First-principles data

PBEsol gives the point defect Zn_Ru in Heusler NbRu₂Al (1 in 16) a substitution energy of 1.6 eV.
optB88-vdW gives Hf2TiTe6 in C2/m a density of states within about 0.2 eV of the Fermi energy of 0.312 states/eV per atom.
r2SCAN predicts that Ge₃Se₄ in No. 12 has a density of states within about 0.2 eV of the Fermi energy of 0.344 states/eV per atom.
PET-OMat-S (machine-learned potential) predicts that Nb₈Mn(1 0 0) in No. 139 (4.8 Å film) has a γ_surf of 2.2 J m⁻².